Simulation summary

r2SCAN+rVV10 predicts that an O atom (in C5H7O2; bonded to C, and to 2 Hf of the surface) of reacted acetylacetone (enol) (split into C5H7O2 (on Hf) and H (on O)) on bare monoclinic HfO2(001) (coverage 0.95 per nm²) (remark: the surface is metastable, as it has a lower form; other products may be lower) has a length of the O–C bond of 1.29 Å, a shortest O–Hf bond length to the surface of 2.20 Å, a d$_{max}$(O–Hf) to the surface of 2.33 Å and a height along the surface normal, measured from the adsorbate-free slab's topmost heavy atom of 0.5 Å.
r2SCAN+rVV10 predicts that an O atom (in C3H11HfO6Ti; bonded to C and Ti; one of 2 alike) of the adsorbed product of the step Hf-O-H* + Ti(OMe)4 → Hf-O-Ti(OMe)3* + MeOH (earlier: HfCl4 binds at O-H and loses Cl as HCl, then H2O replaces the grafted group's Cl with OH, releasing HCl (three times)) on α-cristobalite SiO2(101) with 4.9 single silanols per nm² (coverage 0.61 per nm²) (remark: the product may have lower forms) has a length of the O–C bond of 1.40 Å, a length of the O–Ti bond of 1.79 Å and a height along the surface normal, measured from the adsorbate-free slab's topmost heavy atom of 3.9 Å.